Compound	Space group	Theory	Result
ordered Sr₀.₅Ca₀.₅In₂SbAs	P2₁/m	HSE06 with spin-orbit coupling	E_inv (HSE06, negative for inverted bands) 0.98 eV; bandgap calculated using HSE06 with SOC 0.65 eV
Ga10WO15Se2	Pm	HSE06+D3	net magnetization 0.00 μ_B/atom
B₂AsP	P-4m2	r2SCAN	net magnetization 0.00 μ_B/atom
CsCdAs	P6₃/mmc	an independent-particle absorption spectrum (r2SCAN+rVV10, shifted to HSE06's gap)	calculated absorption onset offset E_onset − Eg 0.01 eV; optical birefringence at 589 nm 0.605; refractive index n (λ = 589 nm) 2.91